## Mg5Au (space group P-62m)
r²SCAN results
interstitial electron count per f.u.: 2.39

## Au5ZnIn (space group Cmcm)
r²SCAN results
ρλ figure of merit along the worst transport axis: 13.4 ×10⁻¹⁶ Ω m²

## C4H16Cl4CuN6 (space group C2/c)
r2SCAN+rVV10 results
Cu 3d PDOS per atom integrated over occupied states: 9.4
VBM-referenced center of mass of the occupied Cu 3d partial DOS: -1.95 eV
C 2p PDOS per atom integrated over occupied states: 2.5
VBM-referenced center of mass of the occupied C 2p partial DOS: -5.51 eV
N 2p PDOS per atom integrated over occupied states: 3.9
VBM-referenced center of mass of the occupied N 2p partial DOS: -5.30 eV

## C4H12AuN (space group P4/nmm)
r2SCAN+rVV10 results
mean N Bader volume: 7.2 Å^3
mean H Bader volume: 5.5 Å^3
mean Au Bader volume: 41.2 Å^3
mean C Bader volume: 8.9 Å^3